Computed values

[r²SCAN on r²SCAN+rVV10 geometries] clean monoclinic HfO2(-111) slab, surface Hf atom (bonded to 6 O, and to N of the adsorbate; 1.3 Å below the adsorbate-free surface's top heavy atom; one of 2 alike) beside reacted benzotriazole (split into C6H4N3 (on Hf) and H (on O)), surface concentration Γ = 0.76 nm⁻² (remark: other products may be lower): Bader charge of Hf (ground state) = 2.64 e, Bader charge of Hf (with the core hole, counting its charge) = 2.76 e, range of the initial-state Hf 4f7/2 shifts over the like atoms (highest less lowest) = 0.16 eV
[RPBE//rev-vdW-DF2] Ru(CH3C(O)CHC(CH2)O)(acac)(CO)2 adsorbed on Ru(0001) precovered with 15.7 Si per nm², 1.59 nm² cell, acac: acetylacetonate (remark: the same calculation in rev-vdW-DF2 missed its lab check on clean surfaces; an adsorbed state may be short-lived; the search may have missed a lower arrangement of the layer; the clean surface was searched harder than the layer): change in adsorption energy from the clean surface (positive if weaker) = 0.02 eV
[HSE06 on r²SCAN geometries] amorphous In-Zn oxide (In:Zn = 5:1), O atom (bonded to 3 In at 2.00 to 2.12 Å), defect-free, quenched sample 4 (remark: such values missed their lab check; a learned potential made the glass): quadrupole coupling C_Q of ¹⁷O = 4.50 MHz
[r²SCAN+rVV10 on rev-vdW-DF2 geometries] bare RuAl(110) surface, ordered monolayer of the alcohol C18H38O (R-OH → RO* + ½ H2, R = octadecyl), 2-molecule cell, 5.32 molecules/nm² (remark: not checked against measurements; r2SCAN+rVV10's magnetism here may be an artefact): reaction energy per molecule (from the uncoated surface and the gas, negative if favourable) = -2.57 eV, work function of the uncoated surface = 4.81 eV